Computed values

V4ZnC3 in P63/mmc; MACE-MPA-0 (machine-learned potential) (remark: without LO-TO splitting); highest phonon wavenumber at q = 0 (without LO–TO splitting) 630 cm-1
anduoite (RuAs2); MACE-MPA-0 (machine-learned potential) (remark: without LO-TO splitting); highest phonon wavenumber at q = 0 (without LO–TO splitting) 262 cm-1
rutile TiO2 in P42/mnm, +2% uniaxial strain along [100]; PBEsol (remark: without LO-TO splitting); highest phonon wavenumber at q = 0 (without LO–TO splitting) 787 cm-1 [experiment: unstrained TiO2 (rutile, P42/mnm): highest zone-centre phonon 826 cm⁻¹ (Raman-active B2g mode)]
Sn2InAl3O8 in Cm; SevenNet-0 (machine-learned potential) (remark: without LO-TO splitting); highest phonon wavenumber at q = 0 (without LO–TO splitting) 813 cm-1
LiBr, isolated sheet, in-plane strain: +1.6%, biaxial; PBE+D4 (remark: without LO-TO splitting); highest phonon wavenumber at q = 0 (without LO–TO splitting) 320 cm-1
La3ScO6 in P3m1; SevenNet-0 (machine-learned potential) (remark: without LO-TO splitting); highest phonon wavenumber at q = 0 (without LO–TO splitting) 610 cm-1
SrPbF4 in R-3m; PBE (remark: without LO-TO splitting); highest phonon wavenumber at q = 0 (without LO–TO splitting) 290 cm-1
SnPBr in P3m1, at the lattice parameters of SnAsBr; rVV10 (remark: without LO-TO splitting); highest phonon wavenumber at q = 0 (without LO–TO splitting) 269 cm-1